At the MACE-MPA-0 (machine-learned potential) level, a (001)-oriented NiPd2VGe2 surface (P-4m2) (19.9 Å thick film) shows a surface energy per unit area of 0.87 J/m².
At the HSE06 level, a (001)-oriented NaAsS2 surface (C2/c) (5.5 Å thick film) shows a surface energy per unit area of 0.08 J/m².